DFT results

Within PET-OMat-S (machine-learned potential), B2 AlRh (space group Pm-3m) (on the lattice of MnRh) is found to have a bulk modulus B$_0$ of 166 GPa. SiGeC$_{14}$ (space group #44) (ε$_{biax}$ = +3% in the (001) plane, all other strains zero) was studied in HSE06@PBE, where its calculated smallest valence-to-conduction band gap at the same k-point equals 2.702 eV.